compound & space group & method & result \\
\hline
YAgSn & P63mc & r²SCAN & shear modulus μ 45.6 GPa; Young modulus 114 GPa; transverse contraction ratio 0.25; crystallographic density D_x 7.34 g/cm3; bulk modulus 76.5 GPa; elastic anisotropy (universal index) 0.17 \\
Sc3ON2 & Immm, no. 71 & r²SCAN & Im ε_inter at ħω = 0.5 eV 5.7; Im ε_inter at ħω = 0.75 eV 1.7; Im ε_inter at ħω = 1 eV 1.0; Im ε_inter at ħω = 1.25 eV 0.62; Im ε_inter at ħω = 1.5 eV 0.43; Im ε_inter at ħω = 2 eV 0.34 \\
Mg4IrIn3 & P4/mmm, no. 123 & r²SCAN & average Bader volume of Mg 7.1 Å3; average Bader volume of Ir 31.4 Å3; average Bader volume of In 34.9 Å3 \\
Eu2(HPO3)3 & P-1 & r²SCAN & average Eu Bader charge 2.25 e; average H Bader charge -0.58 e; average P Bader charge 3.67 e; average O Bader charge -1.53 e \\